DFT results

When Ga substituting for Au (next to 9 Au and 3 Sn) in Au5Sn [R32] (1 in 20) is calculated with GGA-PBEsol (remark: doubtful), the density of states within about 0.4 eV of the Fermi level is 0.269 states/eV per atom.
We ran r²SCAN on Zr substituting for Nb in NbVMo6 [Amm2] (1 in 4) and found that its density of states within about 0.4 eV of the Fermi level is 0.519 states/eV per atom.
When the neutral point defect V_C in GaZnMn4C2 [P-6m2] (32-atom simulation cell) is calculated with r2SCAN+rVV10, the density of states within about 0.4 eV of the Fermi level is 0.401 states/eV per atom, the spin polarisation near the Fermi level is -30.07 %, the net spin moment of the cell is 41.7 μB and the largest spin moment on one atom is 3.009 μB.
We ran HSE03 on the neutral point defect V_Ta (next to 6 Mo and 8 Ta) in Mo2Ta3 [R-3m] (35-atom simulation cell) and found that its density of states within about 0.4 eV of the Fermi level is 0.737 states/eV per atom.
When PbAgCs2Cl6 [I4/m] is calculated with r²SCAN, the density of states within about 0.4 eV of the Fermi level is 0.164 states/eV per atom.
When TaNb3B4 [Pm-3m] is calculated with GGA-PBEsol, the density of states within about 0.4 eV of the Fermi level is 0.216 states/eV per atom, the shear modulus (Hill average) is 167.3 GPa, the Young's modulus (Hill average) is 411.8 GPa, the energy of mixing from TaB and NbB in the Fm-3m structure is -1.279 meV/atom, the Poisson's ratio (Hill average) is 0.230 and the longitudinal speed of sound in a polycrystal is 7.393 km/s.
We ran r2SCAN+SOC on NbZrHf2N4 [Pmm2] and found that its density of states within about 0.4 eV of the Fermi level is 0.317 states/eV per atom.
When GaCuMg6O8 [P4/mmm] is calculated with GGA-PBEsol, the density of states within about 0.4 eV of the Fermi level is 0.050 states/eV per atom.
When the point defect Sb_Si (site 1 of 5) in Ni4CoSi10 [C2/m] (substitution level 1/30) is calculated with GGA-PBEsol, the density of states within about 0.4 eV of the Fermi level is 0.259 states/eV per atom.
When the point defect As_Sn (site 2 of 4) in Sn4GaAu5 [P1] (substitution level 1/12) is calculated with v2-sregTM, the density of states within about 0.4 eV of the Fermi level is 0.399 states/eV per atom.
We ran r²SCAN on Ta substituting for Nb in NbPt6In [P4/mmm] (1 in 4) and found that its density of states within about 0.4 eV of the Fermi level is 0.326 states/eV per atom.
We ran HSE on Mn5Si3-type Zr5Si3 [P63/mcm] and found that its density of states within about 0.4 eV of the Fermi level is 0.372 states/eV per atom.
When GaGe2Bi [I-42d] is calculated with HISS, the density of states within about 0.4 eV of the Fermi level is 0.045 states/eV per atom.
When the neutral point defect La_i in Ga5RhLa [P4/mmm] (28-atom simulation cell) is calculated with r²SCAN, the density of states within about 0.4 eV of the Fermi level is 0.405 states/eV per atom.
We ran r²SCAN on Mn substituting for Ni in Ti4NiCu [P4/mmm] (1 in 4) and found that its density of states within about 0.4 eV of the Fermi level is 0.771 states/eV per atom.
We ran r²SCAN on NaCl-type CeN and found that its density of states within about 0.4 eV of the Fermi level is 1.225 states/eV per atom.